Calculated properties

formula & case & functional & PAW-sphere p spin population of the atom [electrons] \\
\hline
corundum (aluminum oxide) & (Hf_Al–Ge_Al) defect complex, charge -1, spin 1/2, about C3 symmetry, nucleus: O with 4 Al at 1.86 to 1.98 Å, 3.02 Å from the atom with the most spin, mean of 3 alike & DFT-HSE06 & 0.010 \\